Computed values

crystal, space group, method, remark, ΔE_mix vs. P63/mmc NbN and P63/mmc TaN [meV/atom]
TaNb5N6, P-62m, DFT (LDA), doubtful: it includes the strain energy of another functional's geometry, -2.680